Crystal	System	Theory	Remark	Result
melt-quenched amorphous InGaZnO4 (quench rate 3 K/ps)	In atom (bonded to 5 O; 2.82 Å from the defect) at an O vacancy (charge +2; the missing O was bonded to 2 In, 1 Ga and 1 Zn; nearest metals In at 2.0 Å, Zn at 2.1 Å, Ga at 2.3 Å, In at 2.8 Å and In at 2.8 Å)	HSE06 on r2SCAN geometries	such values missed their lab check, which had only other elements; a learned potential made the glass; includes a lasting rearrangement of the glass	C_Q(¹¹⁵In) 90 MHz
amorphous indium gallium zinc oxide with an atomic ratio of In:Ga:Zn = 4:2:3	In atom (bonded to 5 O; to 6 O without the defect; 2.58 Å from the defect) at interstitial H (charge -1; as a hydroxyl; nearest metals Zn at 2.4 Å, In at 2.6 Å, In at 2.6 Å, In at 3.0 Å and In at 3.0 Å)	LAK on r2SCAN geometries	such values missed their lab check, which had only other elements; a learned potential made the glass; it may ionize in a larger cell; metals trap two of the electrons, and in HSE06 such forms are almost never as stable as charge +1; includes a lasting rearrangement of the glass	C_Q(¹¹⁵In) 175 MHz
amorphous In-Ga-Zn oxide (In:Ga:Zn = 10:1:1)	In atom (bonded to 4 O; to 5 O without the defect; 3.07 Å from the defect) at an O vacancy holding one H (charge +1; as H on metal; the missing O was bonded to 4 In; nearest metals In at 2.2 Å, In at 2.2 Å, In at 2.5 Å, In at 3.1 Å and Zn at 3.4 Å)	DFT-r2SCAN	such values missed their lab check, which had only other elements; a learned potential made the glass	C_Q(¹¹⁵In) -340 MHz; electric-field-gradient (EFG) asymmetry η 0.57
amorphous indium gallium zinc oxide with an atomic ratio of In:Ga:Zn = 2:2:1	In atom (bonded to 5 O; 3.44 Å from the defect) at interstitial H (charge -1; as H on metal; nearest metals In at 1.9 Å, In at 1.9 Å, Zn at 3.0 Å, Ga at 3.3 Å and In at 3.4 Å)	DFT-r2SCAN	such values missed their lab check, which had only other elements; a learned potential made the glass; usually not the lowest form at this charge	C_Q(¹¹⁵In) -132 MHz; electric-field-gradient (EFG) asymmetry η 0.46
amorphous InGaO_x (In/Ga = 1/1)	In atom (bonded to 6 O at 2.07 to 2.30 Å), pristine, quenched model 2	HSE06 on r2SCAN geometries	such values missed their lab check, which had only other elements; a learned potential made the glass	C_Q(¹¹⁵In) -284 MHz
amorphous InZnO_x (In/Zn = 5/1)	In atom (bonded to 5 O; to 6 O without the defect; 2.76 Å from the defect) at an O vacancy holding one H (charge +1; as H on metal; the missing O was bonded to 4 In and 1 Zn; nearest metals Zn at 1.9 Å, In at 2.4 Å, In at 2.6 Å, In at 2.8 Å and In at 2.8 Å)	HSE06 on r2SCAN geometries	such values missed their lab check, which had only other elements; a learned potential made the glass	C_Q(¹¹⁵In) 229 MHz
amorphous indium gallium zinc oxide with an atomic ratio of In:Ga:Zn = 3:1:2	In atom (bonded to 5 O; 2.85 Å from the defect) at interstitial H (charge +1; as a hydroxyl; nearest metals Zn at 2.3 Å, Zn at 2.3 Å, Zn at 2.5 Å, In at 2.6 Å and In at 2.7 Å)	LAK on r2SCAN geometries	such values missed their lab check, which had only other elements; a learned potential made the glass	C_Q(¹¹⁵In) -150 MHz
amorphous In-Ga-Zn oxide (In:Ga:Zn = 2:1:2)	In atom (bonded to 5 O; to 6 O without the defect; 2.54 Å from the defect) at an O vacancy (charge 0; the missing O was bonded to 3 In; nearest metals In at 1.8 Å, In at 1.9 Å, In at 2.5 Å, In at 3.2 Å and Zn at 3.5 Å)	DFT-r2SCAN	such values missed their lab check, which had only other elements; a learned potential made the glass	C_Q(¹¹⁵In) -316 MHz; electric-field-gradient (EFG) asymmetry η 0.60
amorphous indium gallium zinc oxide with an atomic ratio of In:Ga:Zn = 5:1:3	In atom (bonded to 6 O; 3.88 Å from the defect) at an O vacancy (charge +2; the missing O was bonded to 2 In and 1 Zn; nearest metals Zn at 2.2 Å, In at 2.3 Å, In at 2.7 Å, Zn at 3.2 Å and In at 3.3 Å)	LAK on r2SCAN geometries	such values missed their lab check, which had only other elements; a learned potential made the glass	C_Q(¹¹⁵In) 221 MHz
In2O3 (amorphous)	In atom (neighbours O at 2.07, 2.10, 2.18, 2.20, 2.35 and 2.49 Å; nearest metal In at 2.94 Å; 3.03 Å from the defect) at interstitial H (charge +1; as a hydroxyl; nearest metals In at 2.6 Å, In at 2.6 Å, In at 2.9 Å, In at 3.0 Å and In at 3.2 Å)	DFT-r2SCAN	such values missed their lab check, which had only other elements; a learned potential made the glass	C_Q(¹¹⁵In) -277 MHz; electric-field-gradient (EFG) asymmetry η 0.53
amorphous indium gallium zinc oxide with an atomic ratio of In:Ga:Zn = 1:1:2	In atom (bonded to 5 O at 2.09 to 2.21 Å), pristine, quenched model 6	DFT-r2SCAN	such values missed their lab check, which had only other elements; a learned potential made the glass	C_Q(¹¹⁵In) 215 MHz; electric-field-gradient (EFG) asymmetry η 0.65